Re2WZr6 (Cmcm, orthorhombic), gap: HSE06, wavelength: 365, period: 100, width: 30, height: 150; Meep, on r2SCAN; wire-grid polarizer extinction ratio at 365 nm 39.8 dB; TM transmittance of the wire-grid polarizer at 365 nm 64 %